Simulation summary

Ti2SnO6 (P-31m), (10-11) surface, 12.4 Å film by hybrid DFT (HSE06) => ionisation energy 8.41 eV
tetragonal InCu2Sc2(101) surface (P4/mbm), film 12.3 angstroms in thickness by HISS => E_vac − EF 3.34 eV
trigonal Y2GeCl2 (P-3m1) by mBEEF (remark: doubtful: it includes the strain energy of another functional's geometry) => ΔEf -1.88 eV/atom
rhombohedral Bi6AuPd3Sb2 (R-3), Hg-on-Au substitution (Hg_Au), site fraction 1/4 by MS-B86bl => density of electronic states g(E) within roughly 0.4 eV on either side of the Fermi level 0.443 states/eV per atom
Ta2W3 (P4/mmm) by PET-OMAD-S (machine-learned potential) => bulk modulus 244 GPa
monoclinic Ge2Si (C2), neutral Ge-site vacancy (V_Ge) (site 2 of 4), 24-site supercell, μ_Si at the Si-rich limit by rSCAN (remark: doubtful: it includes the strain energy of another functional's geometry) => formation enthalpy 2.76 eV
Zn2SnGeAs4 (I-4), (100) surface, 14.4 Å film by hybrid DFT (HSE06) => specific surface energy 0.87 J/m2
CsLaTeS (P1) by PET-OMAD-S (machine-learned potential) => bulk modulus 28 GPa
triclinic BaI4(100) surface (P-1), film 5.7 angstroms in thickness by r2SCAN+D3(BJ)-ATM => ionisation energy 6.56 eV
tetragonal In3Sc2La(101) surface (P4/mmm), film 10.3 angstroms in thickness by DFT (LDA) (remark: doubtful: it includes the strain energy of another functional's geometry) => specific surface energy 1.25 J/m2
Cs3NaAu2As2 (Pm) by AM05 (remark: doubtful: it includes the strain energy of another functional's geometry) => ΔEf -0.49 eV/atom
Ta3Ru4Al (R-3m), (11-20) surface, 6.6 Å film by DFT (r2SCAN) => E_vac − EF 4.69 eV
rhombohedral AlFeMnMoV (R3m), neutral vanadium-on-Al antisite, 35-atom simulation cell by hybrid DFT (HSE06) => density of electronic states g(E) within roughly 0.4 eV on either side of the Fermi level 0.389 states/eV per atom
tetragonal Cu4AuSc5 (P4/mmm) by PET-OMAD-S (machine-learned potential) => ΔEf -0.38 eV/atom
tetragonal BiAgF4(101) surface (P4/mmm), film 13.0 angstroms in thickness by DFT (r2SCAN) => ionisation energy 6.31 eV
tetragonal Nb5Ta4Hf(101) surface (P4/mmm), film 9.7 angstroms in thickness by rev-vdW-DF2 (remark: doubtful: it includes the strain energy of another functional's geometry) => specific surface energy 2.56 J/m2
AuCu2Zn (I4/mmm), (100) surface, 5.6 Å film by rMS-RPBEl => density of electronic states g(E) within roughly 0.2 eV on either side of the Fermi level 0.314 states/eV per atom
orthorhombic Mg2BaO3(100) surface (Immm), film 8.9 angstroms in thickness by MACE-MPA-0 (machine-learned potential) => specific surface energy 1.13 J/m2
Cr23C6 (Fm-3m), Zr substituting for Cr (12-fold site), 1 in 23 by DFT (LDA) (remark: doubtful: it includes the strain energy of another functional's geometry) => substitution energy 0.91 eV
trigonal Ga2Mn2Ge(10-10) surface (P-3m1), film 10.6 angstroms in thickness by DFT (r2SCAN) => net magnetization 1.33 Bohr magnetons per atom
rhombohedral TaTiCN (R3m) by optB88-vdW (remark: doubtful: it includes the strain energy of another functional's geometry) => ΔEf -1.33 eV/atom
orthorhombic WNbSSe3 (Pmn21), freestanding sheet, 4 monolayers by rVV10 => density of electronic states g(E) within roughly 0.2 eV on either side of the Fermi level 0.477 states/eV per atom
trigonal MnBaS2O8 (P321) by HISS => computed largest spacing between adjacent energy levels near the Fermi level 7.492 eV, computed ε(lowest unoccupied) − ε(highest occupied) 7.492 eV, maximum local spin moment 4.500 μ_B
Ir2RhS8 (P-1) by PBEsol+DMFT => maximum dynamically screened moment of a d shell in the paramagnetic state 0.094 μ_B, max. d-shell μ_inst 1.207 μ_B, mass enhancement factor 1.032
tetragonal Si9C (I-4), neutral Si-site vacancy (V_Si) (site 1 of 3), 30-site supercell, μ_Si at the Si-rich limit by DFT (PBEsol) => formation enthalpy 3.01 eV
GeSi4 (I41/a), neutral Ge vacancy, 40-atom cell, Si-rich by r2SCAN+SOC (remark: doubtful: the cells may differ in a second way, such as a distortion that only some of them made, so their differences needn't come from the stated change) => formation enthalpy 4.32 eV
monoclinic ZnLiKTe2(100) surface (C2/m), film 12.0 angstroms in thickness by DFT (LDA) => ionisation energy 4.18 eV
LiMgLa2Au4Zn4 (C2/m) by hybrid DFT (HSE06) => ΔEf -0.58 eV/atom
orthorhombic Ru5Nb2Ta(100) surface (Pbam), film 10.8 angstroms in thickness by r2SCAN+SOC => density of electronic states g(E) within roughly 0.2 eV on either side of the Fermi level 0.646 states/eV per atom
tetragonal MnW4(100) surface (I4/m), film 6.9 angstroms in thickness by hybrid DFT (HSE06) => density of electronic states g(E) within roughly 0.2 eV on either side of the Fermi level 0.568 states/eV per atom, spin polarisation in the vicinity of the Fermi level -2.73 %, maximum local spin moment 4.108 μ_B
Cd2OS (I-42d) by hybrid DFT (HSE06) => length of lattice vector a 5.508 Å, unit-cell parameter c 10.82 Å, ρ 5.524 g/cm^3, mean NN distance 2.301 Å, minimum distance between any two atoms 2.221 Å
rhombohedral GaPd6Ba2As(11-20) surface (R-3m), film 9.9 angstroms in thickness by r2SCAN+SOC => density of electronic states g(E) within roughly 0.2 eV on either side of the Fermi level 0.529 states/eV per atom